bare β-Si3N4(0001), band of the rock of CH3 bonded to Si (the 2nd highest in wavenumber of 3 such; 3 modes per cell) at the reacting site after the step SiMe3(NMe2) → SiMe3* + NMe2*, 1.5 nm² cell by r²SCAN+rVV10 (remark: the product may have lower forms) → relative contribution of the named vibration to the band 48 %
GaN, (V(N)–B(Ga)) defect complex, overall spin moment 1 μB when the defect charge is +2, 0 μB when it is +1, metastable arrangement when it is +1 by HISS (remark: one charge is never the lowest (negative U); such barriers missed their lab check, and real ones can be far lower) → Marcus barrier for electron capture in charge state +2 0.75 eV, classical barrier to hole trapping by the defect in charge state +1, from configuration-coordinate curves 0.00 eV, hole capture barrier from Marcus theory (initial charge state +1) 0.00 eV
C-doped Pca2₁ HfO₂ with C substituting on 1.56% of the anion sublattice and compensating O vacancies on 1.56% of O sites, Hf₃₂CO₆₂ cell at zero stress, coherent polarization reversal via the tetragonal structure by HSE06 on r²SCAN+rVV10 geometries → computed energy band gap (at the transition state) 4.28 eV
a-GaZnO (Ga:Zn = 5:1), O atom (bonded to 2 Ga and 1 Zn; 3.78 Å from the defect) at an O vacancy holding two H (charge 0; as two H on metals; the missing O was bonded to 3 Ga; nearest metals Ga at 1.9 Å, Ga at 2.1 Å, Ga at 2.6 Å, Ga at 3.0 Å and Ga at 3.4 Å) by r2SCAN (remark: such values missed their lab check; a learned potential made the glass; the sign means little, as η is near 1) → ¹⁷O quadrupolar coupling constant C_Q 4.37 MHz, electric field gradient asymmetry parameter 0.99
α-Al₂O₃(0001) (hydroxylated, bridging OH: 15.3 nm⁻²), band of the bend of OH bonded to two Al (mixed with the rock of CH3 bonded to Al; the 2nd highest in wavenumber of 3 such; 2 modes per cell) at the reacting site after the step O-SiMe3* + Al2Me6 → O-Al2Me5* + SiMe4 (earlier: SiMe3(NMe2) binds at O-H and loses NMe2 as HNMe2), 1.4 nm² surface cell by r²SCAN+rVV10 (remark: the product may have lower forms; less sure, as it couples to atoms that were held) → relative contribution of the named vibration to the band 76 %
TaSi2 (space group P6222), Os migration by the vacancy mechanism, on Ta's site, paired with a vacancy of Ta by PBEsol on r²SCAN geometries (remark: the same calculation in r2SCAN missed its lab check; an upper bound) → diffusion activation energy at constant vacancy concentration 5.52 eV
RhCl(CO)₂* → Rh(CO)₂* + Cl* on Rh(211) already carrying 10.3 × 10¹⁴ B adatoms/cm², supercell area of 1.07 nm² by RPBE//rev-vdW-DF2 (remark: it may split as it lands) → intrinsic activation energy of the surface step, from the adsorbed reactant 0.33 eV
one O atom on free-standing monolayer 1H-MoS2 with one S vacancy in the upper face by r²SCAN+rVV10 (remark: r2SCAN+rVV10 missed the one such barrier measured; bonds of the sheet break open; the guest pulls one of the sheet's atoms from its place; assumes that the spin changes freely) → above-to-below crossing barrier from the landing site 6.38 eV, E_b (from below, from the landing site) 2.77 eV
a-InGaZnO (In:Ga:Zn = 1:3:6), O atom (bonded to 1 In, 1 Ga and 1 Zn; 3.14 Å from the defect) at an O vacancy with one H 2.4 Å away (charge -1; as H on metal; the missing O was bonded to 2 In, 1 Ga and 1 Zn; the metals nearest to the vacant site are In at 1.7 Å, Ga at 1.9 Å, Zn at 2.3 Å, In at 2.6 Å and Zn at 3.4 Å) by r2SCAN (remark: not checked against measurements; a learned potential made the glass; it may ionize in a larger cell; metals trap two of the electrons, and in HSE06 such forms are almost never as stable as charge +1; without the cell's charged background, about 0.2 eV higher per unit of positive charge; with the core hole its sign may differ) → initial-state O 1s core-level binding energy shift relative to the O average in the defect-free film -0.38 eV, initial-state ΔBE(O 1s) vs. the same atom without the defect -0.08 eV
SnS-type SiGeSeTe monolayer with Si and Te on top and Ge and Se on the bottom, lowest form kept from a search in a 2×2 cell, on the polar form's lattice, space group Pm by r²SCAN+rVV10 (remark: not checked against measurements; the gap closes away from the polar form, so it's sensitive to the k-mesh; only roughly relaxed, and may have returned to the polar or another known form) → relative energy E_rel with the polar configuration as reference 0.00 meV per 4-atom cell
B-O bond cleavage of BF₂-OSi(OH)₃ (borosilicate glass cluster) by two HF in aqueous solution, 1 M pre-complexed etchant, +3 explicit H2O, associative route by r²SCAN-D4/SMD//B3LYP-D4 (remark: this method missed its lab check; rough, as its top isn't a saddle) → overall free-energy barrier ΔG‡ (25 °C, largest climb from the reactants or any earlier minimum) 82.4 kJ/mol, lg(k/s⁻¹) per bond from Eyring theory at 25 °C and c(preassociated etchant) = 1 mol/L -1.6
transition structure for formation of WO₂ClF and SiClF₃ via gas-phase ligand exchange of WO₂Cl₂ with SiF₄, reaction path with 2S+1 = 1 by ωB97X-D3(BJ) → bond-breaking W···Cl distance 2.42 Å, W-Cl Mayer bond order (breaking bond) 0.63, bond-breaking Si···F distance 1.75 Å, Si-F Mayer bond order (breaking bond) 0.73, length of the forming W–F bond 2.19 Å, Mayer bond order of the forming W-F bond 0.29
monoclinic O₂Zr, Nᵢ, net magnetization 0 μB (q = +3), 1 μB (q = +2) by r2SCAN (remark: the host also self-traps holes; such energies were too low in their lab check) → vertical absorption energy for exciting a valence band electron to the defect at charge +3 1.65 eV
alpha-AlF₃ (space group No. 167), vanadium at the Al position by HSE06 (remark: this method missed its lab check on levels) → PL band width W(300 K) for electron capture by the +1 state 0.93 eV
a-InGaO (In:Ga = 3:1), O atom (neighbours In at 2.06 Å (which has 6 O), In at 2.11 Å (6 O), In at 2.20 Å (6 O), In at 2.27 Å (5 O)), quenched structure 5, no defects, broadening of 1 eV, energy axis shifted so the ZnO peak matches experiment by LAK with a full core hole on r²SCAN geometries (remark: not checked against measurements; a learned potential made the glass) → O K-edge XANES peak height (absolute cross section, peak 1 of 2) 1.08 Mb, O K-edge XAS peak cross-section (peak 2 of 2) 0.81 Mb
Al₃Nb (space group No. 139), Cl at a vacancy trap on the Al sublattice, minimum-energy Al position, Cl coordination: 4 Nb + 8 Al by r2SCAN (remark: rough, from a coarse k-mesh) → relaxation volume ΔV_rel 3.7 Å³
4H-SiC (space group P63mc), Mg on Si's site next to Ti on Si's site, in its lowest form at each charge by HSE06 (remark: not checked against measurements) → relaxation volume (charge state -2, electron reservoir at the VBM) 13.3 Å³, relaxation volume in charge state -2 with the Fermi level at the conduction band minimum 12.5 Å³, change in formation energy per unit tensile biaxial strain in the (001) plane for charge state -2 with the Fermi level at the valence band maximum -300 meV/%, rate of change of the formation energy with uniaxial-stress tensile strain along [100], q = -2, Fermi energy at the valence band edge, lowest value over orientations -136 meV/%, maximum strain derivative of the defect formation energy over orientations, uniaxial tension along [100], charge state -2, Fermi level at the VBM -86 meV/%
CH3NH adsorbed on Al-terminated NiAl(100) by optB88-vdW//rev-vdW-DF2 (remark: the same calculation in rev-vdW-DF2 missed its lab check) → E_form (ref. CH₄(g), NH₃(g), H₂(g)) -0.88 eV
AlFI₂* → AlI₂* + F* over the clean Al-terminated D023-ZrAl₃(110) surface by rev-vdW-DF2 → length of the breaking Al-F bond in the transition state 3.25 Å, imaginary frequency of the transition state (magnitude, rigid slab) 70 1/cm, total net Bader charge of the adsorbed species in the TS geometry -1.57 e, ΔZPE‡ (forward) -0.02 eV
clean Ag(111) surface after uptake of 20.8 H atoms/nm², 0.86 nm² supercell by r²SCAN+rVV10 (remark: a rebuilt layer, which a real surface needn't reach) → initial mean Bader charge of surface Ag later bonded to 3 added H 0.00 e, mean QTAIM (Bader) atomic charge of surface Ag in the modified surface, 3 added H attached 0.21 e, d_bb(Ag–Ag), mean over intact back bonds, before modification, surface Ag bonded to 3 added H 2.881 Å, mean d(Ag–Ag) of intact back bonds, post-modification, surface Ag with 3 added H 2.936 Å
MgO, (Sc(Mg)–B(Mg)) defect complex, charge +1, spin 1/2, about Cs symmetry, nucleus: O with 1 B at 1.54 Å and 5 Mg at 2.10 to 2.38 Å, 1.54 Å from the atom with the most spin by HSE06 → oxygen-17 hyperfine interaction tensor eigenvalue closest to zero -59.3 MHz, ¹⁷O A-tensor eigenvalue of intermediate magnitude -59.7 MHz, largest-magnitude principal value of the ¹⁷O hyperfine tensor -79.2 MHz, core spin-polarisation contribution to A_iso(¹⁷O) 3.26 MHz
Si, (Liᵢ–Au(Si)) defect complex, charge -1, spin 1/2, about C1 symmetry, nucleus: Si with 4 Si at 2.33 to 2.36 Å, 5.92 Å from the atom with the most spin by DD-PBE0 on HSE06 geometries → integrated spin magnetization in the atom's Voronoi volume 0.026 electrons
reactant complex (RC) for IrCl(CO)₃ + HN(CH₃)₂ → Ir(N(CH₃)₂)(CO)₃ + HCl (protolysis, gas phase), spin-zero state by ωB97X-D3(BJ) → entropy change from the isolated reactants at 298 K and 1 bar -164.7 J/(mol K), overall charge on the first reactant's atoms by Hirshfeld (stockholder) partitioning -0.20 e
penetration of atomic nitrogen into the silicon-terminated (101̄2) surface of NbSi₂, N areal density 1.0 nm⁻², initial state: most stable surface site, final state: most stable subsurface site no deeper than 2.15 Å by BEEF-vdW + harmonic transition-state theory on rescaled rev-vdW-DF2 geometries and vibrations (remark: not checked against measurements) → log₁₀(k/s⁻¹) at 200 °C -6.9, log₁₀(k/s⁻¹) at 300 °C -3.4, log₁₀(k/s⁻¹) at 400 °C -1.0